Computed values

- Cs₇(CN)Br₆ (R3): HSE06 scattering efficiency of the strongest Raman line above 50 cm⁻¹ in HSE06 14.6 10⁻⁹ per cm and steradian, scattering efficiency of all the Raman lines above 50 cm⁻¹, longitudinal ones aside, in HSE06 68.8 10⁻⁹ per cm and steradian, share of the strongest Raman line in the spectrum's area, in HSE06 21 %, highest vibration at Γ, without the longitudinal shift, in HSE06 2170 cm⁻¹